Calculated properties

| Crystal | Case | Functional | e²qQ/h for ⁶⁹Ga [MHz] | Integrated spin magnetization in the atom's Voronoi volume [electrons] |
|---|---|---|---|---|
| wurtzite gallium(III) nitride | Fe-vacancy pair (FeGa–VGa), charge -2, spin 3, about C1 symmetry, nucleus: Ga with 4 N at 1.92 to 1.96 Å, 4.5 Å from the atom with the most spin | DD-PBE0 on HSE06 geometries | 13.6 | -0.004 |